r²SCAN+rVV10 run on triclinic Si2Se3 (P1) finished: calculated minimum direct energy gap = 2.74 eV